Within CCSD(T)//ωB97X-D3(BJ), the gas-phase ion-pair formation e⁻ + MoCpF2 → MoF2⁺ + Cp⁻ + e⁻ (remark: not checked against measurements; a ground state's spin is unsure) is found to have a thermochemical reaction threshold ΔE(0 K) of 10.70 eV.
Within r²SCAN+rVV10, a C atom (bonded to H, C and N, and to Ni of the surface) of intact adsorbed pyrrole on bare (010) surface of NiSi (space group Pnma, b < a and b < c) (adsorbed at a surface density of 0.89 × 10¹⁴ per cm²) (remark: the thin slab distorts; the surface is metastable, as it has a lower form) is found to have a bonded C–H distance of 1.08 Å, an interatomic distance between bonded C atoms of 1.38 Å, a bonded C–N distance of 1.48 Å, a C–Ni bond length to the surface of 2.05 Å and a perpendicular height above the outermost heavy atom of the adsorbate-free substrate of 2.1 Å.
The reaction GeH3* → GeH2* + H* (decomposition of an adsorbed fragment; the group's H moves to a surface Si atom that is three or more bonds from its site) at the two atoms of one dimer (Si-GeH3 and Ge-H) on otherwise clean Si(001)-2×1 (2.36 nm² cell) was studied in transition-state theory on rev-vdW-DF2//r²SCAN+rVV10 (remark: r2SCAN+rVV10 missed its lab check on barriers; a bare dimer is flat rather than buckled in some state; a lower path may exist; a spin crossing wasn't calculated; a structure isn't fully relaxed; may be too high, as neighbouring dimers tilt alike at a saddle), where its log10(k/s⁻¹) at 400 °C equals 7.1, its log10(k/s⁻¹) at 600 °C equals 8.4, its log10(k/s⁻¹) at 800 °C equals 9.2 and its log10(k/s⁻¹) at 1000 °C equals 9.7.
Within r²SCAN-D4//ωB97X-D3(BJ), the gas-phase reaction of Rh(hfac)(CO)2 with SiH2Cl2 to give Rh(SiH2Cl)(hfac)Cl(CO)2 (hfac: hexafluoroacetylacetonate) (remark: the same calculation in ωB97M-V missed its lab check on activation energies) is found to have an enthalpy of activation at 298 K (singlet pathway, from separated reactants) of 77.6 kJ/mol.
CH2CCH2 adsorbate on the Si-terminated (011) surface of IrSi (axis setting b < a < c) precovered with 16.5 Si atoms per nm² (A = 1.57 nm²) was studied in optB88-vdW//rev-vdW-DF2 (remark: the same calculation in rev-vdW-DF2 missed its lab check on clean surfaces; the surface itself rearranges), where its surface binding energy of the adsorbate, Eb (negative if bound) equals -2.64 eV and its weakening of adsorption relative to the clean surface (positive if weaker) equals -0.95 eV.
An O atom (neighbours Ga at 1.84 Å (which has 4 O), Ga at 1.95 Å (5 O), Ga at 2.06 Å (5 O); 3.13 Å from the defect) at an O vacancy (charge 0; the missing O was bonded to 1 In, 1 Ga and 1 Zn; nearest metals Ga at 1.5 Å, In at 1.6 Å, Zn at 2.2 Å, Ga at 3.3 Å and Ga at 3.6 Å) in a-InGaZnO (In:Ga:Zn = 1:4:1) (spectral broadening 1 eV, measured ZnO peak used as the energy calibration standard) was studied in r²SCAN with a full core hole (remark: such values missed their lab check; a learned potential made the glass), where its photon energy at which the O K-edge absorption cross section first reaches 0.25 Mb equals 532.41 eV, its O K-edge XAS centroid (528–548 eV) equals 538.62 eV, its location of the 1st of 4 maxima in the O K-edge absorption cross-section equals 534.5 eV, its photon energy of O K-edge absorption peak 2 of 4 equals 537.6 eV, its O K-edge photoabsorption peak location (no. 3 of 4) equals 540.9 eV and its energy of the 4th of 4 peaks in the oxygen K-edge X-ray absorption spectrum equals 543.8 eV.
the reaction Pt(CH3)3(Cp)* → Pt(CH2)(CH3)2(Cp)* + H* on Si-terminated PtSi(011) (axes b < a < c) precovered with 3.8 CH3 per nm² (1.58 nm² cell) was studied in r²SCAN+rVV10//rev-vdW-DF2 (remark: the same calculation in rev-vdW-DF2 missed its lab check on clean surfaces' barriers; it binds differently on the clean surface), where its transition-state energy relative to that on the clean surface, both referenced to the gas phase equals 0.26 eV.
Within rev-vdW-DF2, MoOCl4 adsorbed on the Si-terminated Mo3Si(110) surface precovered with 8.9 Si atoms/nm² (A = 1.35 nm²) (remark: this method missed its lab check on clean surfaces; an adsorbed state may be short-lived; it may split as it lands) is found to have a surface binding energy of the adsorbate, Eb (negative if bound) of -2.00 eV.
Within GGA-PBEsol, Ti on the Hf site of an amorphous HfO2 film stacked between Ru(0001) electrodes (2.8 angstrom from the electrode's outer atomic plane at interface no. 1, bonding partners 5 O and 3 Ru, 10.5×10¹³ per square centimetre) (remark: one site in one model) is found to have a ΔN_Bader of the electrode due to the defect (positive for electrons gained) of -0.08 and a Bader effective charge of the Ti atom (negative = electrons gained) of 1.96 e.
An O atom (bonded to 1 In and 3 Zn; 2.76 Å from the defect) at interstitial H (charge -1; as H on metal; nearest metals In at 1.8 Å, In at 2.0 Å, Zn at 2.4 Å, Zn at 2.7 Å and In at 3.2 Å) in a-InGaZnO (In:Ga:Zn = 2:1:2) was studied in r²SCAN (remark: such values missed their lab check; a learned potential made the glass; usually not the lowest form at this charge; the sign means little, as η is near 1), where its nuclear quadrupole coupling constant C_Q of ¹⁷O equals 1.64 MHz and its ηQ equals 0.97.
A C atom (in C14H18Ru; bonded to 3 H and C; one of 2 alike) of reacted Ru(EtCp)2 (rearranged) on clean (0001) surface of ruthenium (adsorbed at a surface density of 0.99 × 10¹⁴ per cm²) was studied in RPBE ΔSCF on r²SCAN+rVV10 geometries (remark: its lab check passed, but had no case like this; other products may be lower; the hole is probably overscreened in this small cell; a charge-transfer final state, so the main line may lie higher), where its BE(C 1s) relative to the Fermi edge with single-line experimental calibration equals 285.47 eV.
A surface Hf atom (bonded to 4 F and 4 O; 2.2 Å below the adsorbate-free surface's top heavy atom) beside intact adsorbed CF3COOH on fluorinated monoclinic HfO2(-111) surface (18.3 F/nm²) (adsorbed at a surface density of 0.76 × 10¹⁴ per cm²) was studied in r²SCAN ΔSCF on r²SCAN+rVV10 geometries (remark: its lab check passed, but had no case like this; the surface is metastable, as it has a lower form; its calibration, in a metal, may not carry over; a bond of the surface opens; less sure for a transition metal in a compound), where its BE(Hf 4f7/2) relative to E_vac of the surface prior to adsorption (single-line experimental calibration) equals 24.77 eV.
A complex of a Ga vacancy and a Mg-for-Ga substitution in beta-gallia (Ga sites: CN = 4 to O, d_avg = 1.84 Å, and CN = 6 to O, d_avg = 2.00 Å, M = 2 μB (q = -2), 1 μB (q = -3), metastable at q = -3) was studied in r²SCAN (remark: the pair isn't bound at some charges; its two charges lie on unlike sites; this method missed its lab check), where its (-3/-2) level relative to the valence band maximum equals 1.75 eV and its (-3/-2) level's depth below the conduction band minimum equals 1.27 eV.
the reaction Ir(EtCp)(cod)* + H* → Ir(cod)* + EtCpH* on Ir(100) (EtCpH: 1-ethylcyclopentadiene, cod: 1,5-cyclooctadiene) was studied in RPBE//rev-vdW-DF2 (remark: the path may rise further; only an estimate, as no saddle converged), where its Ea relative to separately adsorbed reactants equals 0.45 eV.
Within r²SCAN with HSE06 band edges, a Ta-for-Sc substitution in cubic scandium(III) oxide (Ia-3, no. 206) (Wyckoff position 24d, coordinated by 6 O at an average distance of 2.12 Å) (remark: spin-orbit coupling matters here, and is left out; less sure for a partly filled d or f shell; a charge may not be stable; the host's gap may be too narrow) is found to have a (-3/-2) level relative to the valence band maximum of 5.67 eV and a (-3/-2) level's depth below the conduction band minimum of 0.02 eV.
Within r²SCAN, a Zn atom (bonded to 4 O; 2.60 Å from the defect) at interstitial H (charge -1; as a hydroxyl; nearest metals Zn at 2.5 Å, Ga at 2.5 Å, Zn at 2.6 Å, Ga at 2.7 Å and Zn at 2.8 Å) in gallium zinc oxide (amorphous, 1 Ga per 2 Zn) (remark: such values missed their lab check; a learned potential made the glass; it may ionize in a larger cell; metals trap two of the electrons, and in HSE06 such forms are almost never as stable as charge +1) is found to have a ⁶⁷Zn C_Q of 13.7 MHz and a ηQ of 0.45.
The removal of one surface atom as Cu(g) on copper (100) surface, bare before adsorption, with 15.8 × 10¹⁴ F atoms/cm² adsorbed (cell area 1.01 nm²) was studied in RPBE//r²SCAN+rVV10 (remark: not checked against measurements; a rebuilt layer, which a real surface needn't reach; an upper bound), where its ΔE_removal at the most favorable site found, with any ligands drawn from the surface equals 2.92 eV.
Within r²SCAN+rVV10, fluorinated anatase-phase TiO2(001) with 4.7 nm⁻² terminal F, after adsorbing 1.6 nm⁻² of HF (cell area 1.28 nm²) (remark: a rebuilt layer, which a real surface needn't reach) is found to have a Q_Bader (mean, before modification) of surface Ti that ends up bonded to 1 added F of 2.35 e, a mean net atomic charge (Bader) after modification, surface Ti with 1 added F neighbors of 2.43 e, a mean Ti–O back-bond length before modification, for back bonds that stay intact, surface Ti bonded to 1 of the added F of 1.927 Å and an avg. Ti-O back bond length, modified surface, intact bonds, surface Ti with 1 added F of 1.950 Å.
An In atom (bonded to 4 O; to 5 O without the defect; 2.74 Å from the defect) at interstitial H (charge -1; as a hydroxyl; nearest metals Zn at 2.2 Å, Zn at 2.4 Å, In at 2.5 Å, Zn at 2.7 Å and In at 2.7 Å) in amorphous In-Ga-Zn oxide (In:Ga:Zn = 5:1:6) was studied in LAK on r²SCAN geometries (remark: such values missed their lab check, which had only other elements; a learned potential made the glass; it may ionize in a larger cell; metals trap two of the electrons, and in HSE06 such forms are almost never as stable as charge +1), where its indium-115 quadrupolar coupling C_Q equals 182 MHz.
Within r²SCAN, an In atom (bonded to 5 O; 2.91 Å from the defect) at interstitial H (charge +1; as a hydroxyl; nearest metals Zn at 2.3 Å, Zn at 2.4 Å, In at 2.5 Å, In at 2.7 Å and Zn at 2.9 Å) in indium zinc oxide (amorphous, 1 In per 5 Zn) (remark: not checked against measurements; a learned potential made the glass; without the cell's charged background, about 0.2 eV higher per unit of positive charge; with the core hole its sign may differ) is found to have an In 1s XPS binding energy shift (initial-state approximation) referenced to the mean of all In sites in the defect-free film of 0.29 eV and an In 1s BE shift (initial state only, same atom, defective minus pristine) of 0.03 eV.
The ligand transfer F* + SiCl4 → Cl* + SiFCl3, which hands Cl to the added Ga atom (originally bonded to 6 F) on (01-12) GaF3 with one additional GaF3 unit (cell area 2.01 nm²) was studied in HSE06-D3(BJ)//r²SCAN+rVV10 (remark: r2SCAN+rVV10 missed its lab check on barriers; the barrier may be largely the molecule's release from another site), where its activation energy from the adsorbed state equals 0.73 eV, its transition-state energy relative to the separated reactants equals 0.11 eV and its energy barrier of the back reaction from the adsorbed products equals 0.37 eV.
Within rev-vdW-DF2, V_S–Te_S vacancy–substitution complex, coplanar, in isolated monolayer 2H-MoS2 (remark: such values missed their lab check) is found to have a (-1/0) level relative to the valence band maximum of 1.58 eV, a (-1/0) level's depth below the conduction band minimum of 0.15 eV and a vacuum-aligned ε(0/-1) of -4.58 eV.
Within rev-vdW-DF2, the reaction SiH2Cl2* → SiH2Cl* + Cl* on Si-terminated NiSi2(111) precovered with 8.7 Cl per nm² (A = 1.15 nm²) (remark: this method missed its lab check on clean surfaces' barriers; the barrier may be too high, as the path starts above the reactants' lowest state; the surface itself rearranges; the layer rearranges into a higher form than its reference, and a lower one may exist) is found to have an ETS relative to the gas-phase reactant of 2.81 eV.
Within r²SCAN, a complex of a Mg-for-Ga substitution and an In-for-Ga substitution in alpha-gallium(III) nitride (charge -1, atom: Mg with 4 N at 2.02 to 2.04 Å, part of the defect) is found to have a Mg Bader charge q (ground state) of 1.62 e.
A Fe-for-Zn substitution in MgZnO2 (Pmc2_1, no. 26) (ordered alloy) was studied in r²SCAN with HSE06 band edges (remark: this method missed its lab check on levels), where its ZPL position for hole capture by a center of charge 0 equals 3.24 eV, its lattice reorganization energy λ (h⁺ capture, initial q = 0) equals 0.89 eV, its average vibrational quantum for hole capture by a center of charge 0 equals 69 meV, its lower bound on the Huang–Rhys factor S for hole capture in charge state 0 equals 12.8, its classical barrier height Eb for nonradiative h⁺ capture at q = 0 equals 1.56 eV and its emission FWHM at room temperature for hole capture in charge state 0 equals 0.63 eV.
An ordered monolayer of C6H6O (R-OH → RO* + ½ H2, R = phenyl) on (110) face of bare molybdenum (2-molecule cell, 4.09 molecules/nm²) was studied in optB88-vdW on rev-vdW-DF2 geometries (remark: this kind of calculation missed its lab check; such changes were mostly too negative; noisy by about 0.05 eV; a ring has leant over, and binds through its carbons), where its change in work function after coating (Δφ) equals -1.12 eV.
An O atom (bonded to 3 Ga; 3.91 Å from the defect) at interstitial H (charge -1; as a hydroxyl; nearest metals Ga at 2.4 Å, In at 2.7 Å, Ga at 2.8 Å, Ga at 3.1 Å and Ga at 3.2 Å) in indium gallium oxide (amorphous, 1 In per 2 Ga) was studied in HSE06 on r²SCAN geometries (remark: such values missed their lab check; a learned potential made the glass; metals trap two of the electrons, and in HSE06 such forms are almost never as stable as charge +1; includes a lasting rearrangement of the glass), where its nuclear quadrupole coupling constant C_Q of ¹⁷O equals 6.73 MHz.
The band of the antisymmetric C-H stretch of CH3 bonded to C (4 modes per cell) at the reacting site after the step O-HfCl3* + iPrOH → O-HfCl2(OiPr)* + HCl (earlier: HfCl4 binds at O-H and loses Cl as HCl) on Q³ α-cristobalite SiO2(101) surface (4.9 SiOH nm⁻²) (simulation cell of 1.6 nm²) was studied in rev-vdW-DF2 (remark: such values missed their lab check in r2SCAN+rVV10; the product may have lower forms), where its intensity-weighted mean harmonic frequency equals 3019 cm^-1.
Within rev-vdW-DF2, the reaction SiIOH* → OH* + SiI* on Mo/Si-terminated tetragonal MoSi2(110) (remark: this method missed its lab check) is found to have a forward activation barrier from the adsorbed reactant of 0.95 eV.
A P-for-N substitution in w-aluminium nitride (M_tot = 0 μ_B at q = +4, M_tot = 1 μ_B at q = +3) was studied in DD-r²SCAN (remark: it has rearranged away from the named sites; the same atoms are lower as another defect; a lower electronic state was found; an unsure charge correction; such values missed their lab check), where its structural relaxation energy of the q = +4 state from the atomic positions of the q = +3 state equals 1.40 eV and its structural relaxation energy of the q = +3 state from the atomic positions of the q = +4 state equals 2.77 eV.
a near-interface V_O plus H for Al2O3 on In-terminated InP(001) (0.1 Å into the amorphous Al2O3 from interface 1, the upper cation-terminated (001) face of InP against Al2O3) was studied in HSE (remark: one site in one model; includes a wider rearrangement of the stack; the passivant doesn't stay bonded at the defect; a nearby site is lower; a lower state of another sort isn't counted; not checked against measurements), where its ΔE_rxn for passivation at EF = (EC + EV)/2 of InP (molecular H2 reservoir, negative = exothermic) equals -1.40 eV.
Within r²SCAN+rVV10, a free-standing (10-10) film of 8 cation layers cut from α (corundum, R-3c) Al2O3 (indexed on a 4.8 × 4.8 × 13.0 Å cell, 2×1 cell, bare, doped with 2 Mg for Al and 1 O vacancy per 123 Å² cell, dopants in the second cation layer) (remark: not checked against measurements; includes a move of the O vacancy to the surface) is found to have an average bond-vector distortion on doping, cation layer 7 counted from the dopant side of 0.01 Å and an average bond-vector distortion on doping, cation layer 8 counted from the dopant side of 0.01 Å.